First-principles data

* 3C-carborundum (F-43m, #216), lithium interstitial defect (Li_{i}), 1E20 defects/cc, defect charge +1, free-carrier scattering off: PBEsol (partly with r2SCAN force constants) + T-matrix and Boltzmann transport (remark: the same calculation in r2SCAN missed its lab check on dopants that give free carriers; the defect's scattering is probably a little low; may not be converged in the phonon mesh) lattice thermal conductivity at 300 K (free paths limited by boundaries to 20 nm) 33.3 W/(m K), lattice thermal conductivity at 300 K (free paths limited by boundaries to 100 nm) 88.5 W/(m K), lattice thermal conductivity at 300 K (free paths limited by boundaries to 1000 nm) 199 W/(m K)
* ZnInGaO4 (IGZO) (R3m, #160), niobium substitutional on gallium (Nb_{Ga}), ordered host, defect charge +2, defect density 1E20/cm³, carrier scattering of phonons omitted, direction-averaged: PBEsol (partly with r2SCAN force constants) + T-matrix and Boltzmann transport (remark: the same calculation in r2SCAN missed its lab check on dopants that give free carriers; the real, disordered material conducts heat much less well) lattice thermal conductivity at 300 K (with only the defect's mass change) 23.0 W/(m K)
* α-aluminum(III) oxide (R-3c, #167), vacancy on the O sublattice, neutral defect, directionally averaged: r2SCAN + T-matrix and Boltzmann transport (remark: this method missed its lab check; a lower structure may have been missed; this charge state may not be the stable one) lattice thermal conductivity at 300 K (1e17 defects/cm³) 39.5 W/(m K), lattice thermal conductivity at 300 K (1e18 defects/cm³) 39.5 W/(m K), lattice thermal conductivity at 300 K (1e19 defects/cm³) 39.0 W/(m K), lattice thermal conductivity at 300 K (1e20 defects/cm³) 35.4 W/(m K), lattice thermal conductivity at 300 K (1e21 defects/cm³) 23.4 W/(m K)
* β-Ga2O3 (C2/m), interstitial F, charge -1, no free-carrier scattering, 1e20 defects/cm³, axes b < c < a: r2SCAN + T-matrix and Boltzmann transport (remark: this method missed its lab check on dopants that give free carriers; the defect's scattering is probably a little low) lattice thermal conductivity at 300 K (along a) 12.6 W/(m K), lattice thermal conductivity at 300 K (along b) 19.5 W/(m K), lattice thermal conductivity at 300 K (perpendicular to a and b) 16.3 W/(m K)
* AlN (aluminium nitride), arsenic interstitial defect (As_{i}), 1E20 defects/cc, defect charge -1, free-carrier scattering off: r2SCAN + T-matrix and Boltzmann transport (remark: this method missed its lab check on dopants that give free carriers; the defect's scattering is probably a little low; rough, as an atom is too loosely held to be harmonic) lattice thermal conductivity at 300 K (perpendicular to c) 64.1 W/(m K), lattice thermal conductivity at 300 K (along c) 78.2 W/(m K)